crystal & symmetry & theory & result \\
\hline
monoclinic C15H16N4O2 & No. 9 & r²SCAN+rVV10 shifted to the HSE06 gap & refractive index at 589 nm for light polarized at 47° to a 1.61; refractive index along the b axis at 589 nm 1.75; index of refraction at 589 nm for light polarized 26° from the c-axis 1.83 \\
orthorhombic Ho1 S3 Sc1 & No. 62 & r²SCAN shifted to the HSE06 gap & refractive index na at 589 nm 2.84; refractive index along the b axis at 589 nm 2.75; refractive index at 589 nm for light polarized along c 2.76 \\
tetragonal Ba2 La1 O8 Ta1 Zn2 & No. 123 & r²SCAN shifted to the HSE06 gap & refractive index for 589 nm light polarised normal to the c axis 2.12; refractive index at 589 nm for light polarized along c 2.15 \\
monoclinic Na1 S3 Ta1 & No. 15 & r²SCAN shifted to the HSE06 gap & refractive index along a* (λ = 589 nm) 2.76; refractive index at 589 nm for light polarized along c 3.54; refractive index along the b axis at 589 nm 3.66 \\
BiSeI & Pnma & r²SCAN shifted to the HSE06 gap + spin-orbit coupling & refractive index na at 589 nm 3.69; refractive index along the b axis at 589 nm 4.27; refractive index at 589 nm for light polarized along c 4.11 \\
rhombohedral O6 Rh1 Sr3 Y1 & No. 167 & r²SCAN shifted to the HSE06 gap & refractive index for 589 nm light polarised normal to the c axis 2.04; refractive index at 589 nm for light polarized along c 2.16 \\
orthorhombic Al2 Te5 & No. 36 & r²SCAN+rVV10 shifted to the HSE06 gap & refractive index na at 589 nm 5.06; refractive index along the b axis at 589 nm 3.22; refractive index at 589 nm for light polarized along c 3.84 \\
BaLu6Ge7O24 & P21/m & r²SCAN shifted to the HSE06 gap & refractive index along the b axis at 589 nm 1.80; index of refraction at 589 nm for light polarized 13° from the c-axis 1.81; refractive index at 589 nm for light polarized at 30° to a 1.82 \\